Calculated properties

[HSE] Mg4RhCu3 (space group P4/mmm, #123): electronic DOS in a window of about ±0.4 eV centered on the Fermi energy = 0.330 states/eV per atom